We ran LDA (VWN) on tetragonal ZrBi (space group P4/nmm) and found that its density of electronic states g(E) within roughly 0.2 eV on either side of the Fermi level is 0.585 states/eV per atom and its average Fermi velocity is 5.013 10⁵ m/s.

We ran PBEsol on a Li atom occupying a Hg lattice site (Li$_{\mathrm{Hg}}$) (site 2 of 2) in trigonal MgHgCdTe$_{3}$ (space group P3m1) (sublattice concentration 1/6) and found that its calculated electronic gap between occupied and empty levels is 0.000 eV.

We ran HSE12s on the orthorhombic LaCo$_{2}$Zn$_{5}$(010) surface (space group Immm) (t$_{film}$ = 3.6 Å) (remark: doubtful: it includes the strain energy of another functional's geometry) and found that its surface energy per unit area is 1.16 J m-2.

We ran LDA on a neutral Zr vacancy (V$_{\mathrm{Zr}}$) (site 1 of 3) in tetragonal Zr$_{5}$Ag (space group P4/mmm) (Ag-rich environment, 24 atoms per supercell) (remark: doubtful: it includes the strain energy of another functional's geometry) and found that its defect formation enthalpy ΔH$_{f}$ is 2.47 eV.

We ran rev-vdW-DF2 on a neutral Cu vacancy (V$_{\mathrm{Cu}}$) in cubic PdCu$_{4}$Sb (space group F$\bar{4}$3m) (supercell size: 24 atoms) and found that its density of electronic states g(E) within roughly 0.4 eV on either side of the Fermi level is 0.434 states/eV per atom.

We ran optB88-vdW on a neutral Sn vacancy (V$_{\mathrm{Sn}}$) in hexagonal Zr$_{4}$GaSnN$_{2}$ (space group P$\bar{6}$m2) (supercell size: 32 atoms) and found that its density of electronic states g(E) within roughly 0.4 eV on either side of the Fermi level is 0.467 states/eV per atom.

We ran r2SCAN on the tetragonal TiMo$_{2}$Ga$_{2}$(101) surface (space group P4/mbm) (t$_{film}$ = 9.1 Å) (remark: doubtful: the cells may differ in a second way, such as a distortion that only some of them made, so their differences needn't come from the stated change) and found that its density of electronic states g(E) within roughly 0.2 eV on either side of the Fermi level is 0.565 states/eV per atom.

We ran r2SCAN on a film with its surfaces parallel to the (10$\bar{1}$1) planes of Ir$_{3}$Sn$_{4}$ (around 7 angstroms thick, outermost tin swapped out for silicon) and found that its vacuum work function is 5.00 eV.

We ran mBJ on monoclinic YScTa$_{2}$O$_{8}$ (space group P2) and found that its strong-absorption edge at α = 10 × 10⁴ cm⁻¹ is 5.643 eV, its power reflection coefficient at 589 nm is 11.67 %, its refractive index at 589 nm is 2.037, its imaginary refractive index (589 nm) is 0.000, its refractive index at 193 nm is 2.815 and its imaginary refractive index (193 nm) is 0.991.

We ran PBEsol on a Gd atom occupying a vanadium lattice site (Gd$_{\mathrm{V}}$) in monoclinic LaVO$_{4}$ (space group P2$_{1}$/c) (sublattice concentration 1/4) and found that its ΔE$_{sub}$ is 3.72 eV.

When the monoclinic BaScAuSe$_{3}$(010) surface (space group P2$_{1}$/m) (t$_{film}$ = 6.1 Å) is calculated with TASK, the electron affinity χ is 2.75 eV.

When Ge substituting for Al (next to 12 Al) in AuAl7 (space group Fm-3m) (1 in 56) is calculated with HSE06 (remark: doubtful), the density of electronic states g(E) within roughly 0.4 eV on either side of the Fermi level is 0.303 states/eV per atom.

We ran r²SCAN+D3(BJ) on the (110) surface of SrAgBi (space group F-43m) (10.0 Å film) and found that its surface energy per unit area is 0.73 J m-2.

When a Se atom occupying a Te lattice site (Se$_{\mathrm{Te}}$) (site 2 of 2) in monoclinic Y$_{3}$SnTe$_{2}$ (space group C2/c) (sublattice concentration 1/12) is calculated with HSE12s, the density of electronic states g(E) within roughly 0.4 eV on either side of the Fermi level is 0.276 states/eV per atom.

When tetragonal YIn$_{6}$ (space group P4/nbm) is calculated with PET-MAD-S 1.6 (machine-learned potential) (remark: without LO-TO splitting), the highest phonon wavenumber at q = 0 (without LO–TO splitting) is 195 cm⁻¹.

We ran LDA on Zr2Ir2NiCuAl2 (space group P-4m2) and found that its density of electronic states g(E) within roughly 0.4 eV on either side of the Fermi level is 0.640 states/eV per atom.

We ran HLE17 on an Al atom occupying a Si lattice site (Al$_{\mathrm{Si}}$) (next to 4 Si) in tetragonal SnGe$_{2}$Si$_{5}$ (space group I$\bar{4}$2m) (sublattice concentration 1/25) and found that its calculated widest DOS gap near the Fermi level E$_{F}$ is 0.905 eV and its calculated electronic gap between occupied and empty levels is 0.000 eV.

We ran r2SCAN on the tetragonal MoFe$_{2}$Pt$_{3}$(101) surface (space group P4/mmm) (t$_{film}$ = 10.5 Å) and found that its surface energy per unit area is 2.35 J m-2.

We ran r²SCAN+rVV10 on a Zn atom occupying a Ga lattice site (Zn$_{\mathrm{Ga}}$) (site 2 of 8) in trigonal Ga$_{8}$Se$_{5}$S$_{3}$ (space group P3m1) (sublattice concentration 1/24) (remark: doubtful) and found that its total spin moment per cell is 0.125 μB and its maximum site-projected spin moment is 0.014 μB.

When a neutral Ti-on-Pt antisite in Ti3Pt2NiSi3 (space group Imm2) (36-atom cell, from the pure elements) is calculated with r²SCAN+rVV10, the defect formation enthalpy ΔH$_{f}$ is 4.87 eV.

When the trigonal RbMoTeO$_{6}$(11$\bar{2}$0) surface (space group P312) (t$_{film}$ = 8.0 Å) is calculated with LDA, the vacuum work function is 7.55 eV.

When tetragonal TiTaCu$_{2}$Ge$_{4}$ (space group P4mm) is calculated with LDA, the density of electronic states g(E) within roughly 0.4 eV on either side of the Fermi level is 0.256 states/eV per atom.

When monoclinic Sr$_{6}$AsP$_{2}$At$_{3}$ (space group C2/m) is calculated with r2SCAN (remark: doubtful), the electron effective mass m* is 0.45 m0.

When triclinic Cr$_{3}$W$_{3}$B$_{8}$ (space group P$\bar{1}$) is calculated with r2SCAN (remark: doubtful), the V/N is 9.1 A^3/atom.

When tetragonal Ru$_{6}$CoAg (space group P4/mmm) is calculated with r2SCAN, the a-axis lattice constant is 3.774 Å and the lattice constant c is 7.580 Å.

We ran HSE06 on orthorhombic Si$_{3}$Ge$_{2}$C (space group Cmc2$_{1}$) and found that its V/N is 16.7 A^3/atom.

We ran HSE06 on a neutral Si vacancy (V$_{\mathrm{Si}}$) (site 1 of 2) in hexagonal Mg$_{2}$Si (space group P$\bar{6}$2m) (supercell size: 54 atoms) and found that its density of electronic states g(E) within roughly 0.4 eV on either side of the Fermi level is 0.169 states/eV per atom.

We ran PET-OMAD-S (machine-learned potential) on rhombohedral In$_{5}$GaNP$_{4}$As (space group R3) and found that its elastic constant C$_{44}$ is 27.28 GPa, its maximum zone-centre vibrational frequency of the computational cell is 465.2 cm⁻¹, its energy relative to the composition-weighted average of In$_{6}$NP$_{4}$As and Ga$_{6}$NP$_{4}$As in their R3 forms is -13.22 meV per atom, its ν (Hill average) is 0.302, its calculated Vickers hardness (empirical relation) is 4.897 GPa and its longitudinal acoustic velocity (polycrystalline average) is 4.704 km s⁻¹.

When the (100) surface of CaMn2NP (space group Cmcm) (3.6 Å film) is calculated with HSE06, the vacuum work function is 2.89 eV.

When the rhombohedral Cd$_{4}$HgS$_{3}$Se$_{2}$(010) surface (space group R3m) (t$_{film}$ = 8.4 Å) is calculated with HSE12s, the electron affinity χ is 4.19 eV.

We ran HSE06 on a neutral Cd vacancy (V$_{\mathrm{Cd}}$) (site 3 of 3) in monoclinic Pb$_{4}$Cd$_{3}$SnSe$_{8}$ (space group Pm) (supercell size: 32 atoms, reference: pure elements) (remark: doubtful: it includes the strain energy of another functional's geometry) and found that its defect formation enthalpy ΔH$_{f}$ is 1.51 eV.

When an Ir atom occupying a Si lattice site (Ir$_{\mathrm{Si}}$) in hexagonal YSi$_{2}$ (space group P6/mmm) (sublattice concentration 1/24) is calculated with PBEsol, the density of electronic states g(E) within roughly 0.4 eV on either side of the Fermi level is 0.449 states/eV per atom.